An O atom (neighbours Zn at 1.96 Å (which has 3 O), In at 2.09 Å (5 O), In at 2.12 Å (5 O); 3.19 Å from the defect) at interstitial H (charge -1; as H on metal; nearest metals Zn at 1.6 Å, Zn at 1.7 Å, Ga at 3.7 Å, In at 3.8 Å and Zn at 3.9 Å) in low-density a-InGaZnO4 (ρ = 4.75 g/cm³) was studied in r²SCAN (remark: not checked against measurements; a learned potential made the glass; usually not the lowest form at this charge; includes a lasting rearrangement of the glass; without the cell's charged background, about 0.2 eV higher per unit of positive charge; with the core hole its sign may differ), where its O 1s BE shift (initial state only) vs. mean O BE of the defect-free film equals -0.67 eV and its initial-state O 1s core-level shift (CLS) from the same atom's binding energy in the pristine structure equals -0.51 eV.
An O atom (bonded to 3 In and 1 Ga; to 2 In and 1 Ga without the defect; 2.72 Å from the defect) at an O vacancy holding one H (charge +1; as H on metal; the missing O was bonded to 4 In; nearest metals In at 2.0 Å, In at 2.3 Å, In at 2.4 Å, In at 2.4 Å and In at 3.4 Å) in amorphous 3:1:2 indium-gallium-zinc oxide was studied in r²SCAN (remark: not checked against measurements; a learned potential made the glass; the structure isn't a minimum in HSE06; includes a lasting rearrangement of the glass; without the cell's charged background, about 0.2 eV higher per unit of positive charge; with the core hole its sign may differ), where its O 1s BE shift (initial state only) vs. mean O BE of the defect-free film equals 0.65 eV and its initial-state O 1s core-level shift (CLS) from the same atom's binding energy in the pristine structure equals 0.19 eV.